compound & system & method & remark & result \\
\hline
ferroelectric orthorhombic HfO₂ & Oᵢ, charge +1, spin 1/2, about C1 symmetry, nucleus: O with 1 O at 1.32 Å and 3 Hf at 2.15 to 2.85 Å, part of the defect, 1.32 Å from the atom with the most spin & DD-PBE0 on HSE06 geometries & this charge is never the stable one; the electron may be partly the host's own & ¹⁷O isotropic hyperfine coupling constant -28.3 MHz; axial component of the ¹⁷O hyperfine tensor, (A∥ − A_iso)/2 -63.7 MHz; electric quadrupole interaction constant eQV_zz/h of O-17 -14.4 MHz; Voronoi spin population of the atom 0.348 electrons \\
bare (001) surface of C54-TiSi₂ & C atom (bonded to H and 2 C, and to Ti of the surface; one of 4 alike) of intact adsorbed CoCp2, coverage 0.64 per nm² & r2SCAN+rVV10 & the thin slab distorts; the surface is metastable, as it has a lower form; partly dissociated, with a bond stretched by over 18% & C-H bond distance 1.08 angstrom; d_min(C–C) 1.41 angstrom; d_max(C–C) 1.43 angstrom; C–Ti bond length to the surface 2.39 angstrom; z − z(top heavy atom of the adsorbate-free surface) 2.7 angstrom \\
amorphous SiO2 with one OH group to six Si (modelled as Si36O75H6) & one CH4 molecule, at one cell's lowest site, centred 3.3 Å from the nearest atom of the undisturbed glass, closest contact H to O 2.73 Å & rev-vdW-DF2 on r2SCAN+rVV10 geometries & not checked against measurements; the glass is a bond-switching model & E_sol (vs. free gas, < 0 if bound) -0.35 eV \\
dissociative attachment process e + RuClBr → Cl + RuBr⁻ in the gas phase & - & B2GP-PLYP-D3(BJ)//ωB97X-D3(BJ) & not checked against measurements & thermodynamic energy threshold E_thr at 0 K 2.41 eV \\
H-covered CoSi₂(111) surface with Si termination (atomic H adlayer) & 1.12 nm² cell & rev-vdW-DF2 & not checked against measurements & E_form per adsorbate (mean, 0.9 nm⁻², H₂(g) reference) -0.36 eV; E_form per adsorbate (mean, 2.7 nm⁻², H₂(g) reference) -0.39 eV; E_form per adsorbate (mean, 5.4 nm⁻², H₂(g) reference) -0.33 eV; E_form per adsorbate (mean, 10.8 nm⁻², H₂(g) reference) -0.28 eV; E_form per adsorbate (mean, 13.5 nm⁻², H₂(g) reference) -0.28 eV; E_form per adsorbate (mean, 16.1 nm⁻², H₂(g) reference) -0.20 eV \\
HfCl4 adsorbed on GaN(0001), with H on three in four of the top Ga atoms & coverage 0.95 per nm², intact & r2SCAN+rVV10 & the slab has an unscreened polarization field; a bond of the surface opens & q_ads (Bader, net) 0.00 e; ΔE_vac on adsorption -0.14 eV \\
a-Hf₂Si₂O₅N₂ & reaction Si-N + H2O → Si-OH + H-N of one molecule with one Si-N bond, at one 1.69 Å bond picked as typical, with the attacked Si bonded to 2 O and 2 N, and the leaving N to 3 Si at angles of 120° and 151° to the bond, with the molecule beside it, before it reacts & r2SCAN+rVV10 & a learned potential made the glass; other bonds change too & Bader charge on Si at the site of attack 3.16 e; Bader effective charge of the departing N atom -2.33 e; Bader effective charge of the O atom originating from the molecule -1.31 e; Bader charge q(H) of the transferred atom 0.64 e \\
a single Ru adatom at an A step (with a square microfacet), with Mg in every third site of its edge, of Ru(0001) & - & transition-state theory on RPBE with PBEsol's prefactor & the same calculation in r2SCAN+rVV10 missed its lab check on barriers; the adatom is metastable, as it's lower once it enters or rearranges the surface; the added element's arrangement is assumed & rate constant k(25 °C) per path for hops along the step's lower edge 1.7e-13 s⁻¹; rate constant k(100 °C) per path for hops along the step's lower edge 2.2e-08 s⁻¹; rate constant k(250 °C) per path for hops along the step's lower edge 0.016 s⁻¹; rate constant k(400 °C) per path for hops along the step's lower edge 28 s⁻¹ \\
hydroxylated monoclinic ZrO₂(1̄11) facet bearing 4.5 bridging OH groups per square nanometer & reaction O-H* + Ru(EtCp)2 → O-Ru(EtCp)* + EtCpH (Ru(EtCp)2 = bis(ethylcyclopentadienyl)ruthenium) at a full inhibitor layer of butanal (bound by butanal + H* → C4H9O*; 3.0 per nm²), less one molecule per cell,, 1.33 nm² cell & HSE06-D3(BJ)//r2SCAN+rVV10 & not checked against measurements & reaction energy from the separated reactants to the adsorbed products 1.35 eV \\
B in place of one Ir atom in the top plane of the Ir(111) surface & B relaxes off the site & rev-vdW-DF2 & - & Δz of B from the topmost clean-surface atoms (positive outward) -0.50 angstrom; B displacement from the ideal lattice site 1.10 angstrom; d_min(B–Ir) 2.10 angstrom; net Bader charge of B 0.29 e; largest shift in a host atom's position 0.10 angstrom \\
clean RuAl(110) slab & C atom (bonded to 3 H and Ga) of intact adsorbed GaMe3, coverage 1.00 per nm² & RPBE ΔSCF on r2SCAN+rVV10 geometries & not checked against measurements; at best metastable, as a reacted form is lower & C 1s CLS (ref.: C bonded to 3 H and Ga in GaMe3 gas, WF of adsorbate-free surface added) -1.68 eV \\
Si(110) surface with its remaining dangling bonds terminated by H & reaction GeH4(g) → GeH3* + H* (dissociative adsorption; GeH3 goes to the Si atom and H to the Ge atom) at two bonded surface atoms (bare Si and bare Ge), 1.25 nm² cell & transition-state theory on rev-vdW-DF2//r2SCAN+rVV10 & r2SCAN+rVV10 missed its lab check on barriers; a lower path may exist; one fragment hasn't reached its own site & log10 k_ads→TS (k in s⁻¹) at 800 °C 9.9 \\
shorted BaTiO₃ FeCAP (P4mm phase, (001) orientation) with RuO₂-terminated SrRuO₃(001) on both sides & 9 cation planes thick, ending in BaO, cubic perovskite SrRuO3 strained to fit the film, abrupt single-domain model, polarity named as it started & RPBE on r2SCAN+rVV10 geometries & the same calculation in HSE06 missed its lab check; the film is so thin that its interfaces distort its middle; the film lost most of its polarization as it relaxed & n-type Schottky barrier with polarisation pointing away from the interface 0.53 eV; electron barrier height for polarization directed toward the interface 0.46 eV; p-type SBH (polarization away from the interface) 1.34 eV; hole injection barrier at the electrode to which the polarization points 1.40 eV \\
Si₂H₆ on hydroxylated bixbyite Y₂O₃(111) with 3.1 bridging OH per nm² & coverage 0.52 per nm², intact & r2SCAN+rVV10 & not checked against measurements & energy of adsorption, negative when adsorption is favorable -1.19 eV \\
amorphous In-Ga mixed oxide with a molar In-to-Ga ratio of 3:1 & O atom (bonded to 3 In and 1 Ga; to 4 In without the defect; 3.00 Å from the defect) at an O vacancy holding one H (charge -1; as H on metal; the missing O was bonded to 3 In and 1 Ga; nearest metals In at 2.0 Å, Ga at 2.1 Å, In at 2.5 Å, In at 3.3 Å and In at 3.6 Å) & r²SCAN & not checked against measurements; a learned potential made the glass; it may ionize in a larger cell; metals trap two of the electrons, and in HSE06 such forms are almost never as stable as charge +1; includes a lasting rearrangement of the glass; without the cell's charged background, about 0.2 eV higher per unit of positive charge; with the core hole its sign may differ & initial-state ΔBE(O 1s) vs. the O mean in the defect-free film 0.12 eV; initial-state O 1s core-level shift (CLS) from the same atom's binding energy in the pristine structure 0.07 eV \\
H-Si(110) surface with each top Si atom singly terminated & etch step (*Si)(*SiH)SiF2 + H2O(g) → (*SiH)SiF2(OH) + *SiH (H2O breaking the Si-Si back bond; once the site has reacted with 1 HF), 1.25 nm² cell & transition-state theory on RPBE//r2SCAN+rVV10 & r2SCAN+rVV10 missed its lab check on barriers; a higher saddle may lie on the way & log10 of the reaction rate per free site in s⁻¹ from the gas phase at 1 Torr and 25 °C -15.3; log10 of the reaction rate per free site in s⁻¹ from the gas phase at 1 Torr and 250 °C -7.9; log10 of the reaction rate per free site in s⁻¹ from the gas phase at 1 Torr and 600 °C -3.8 \\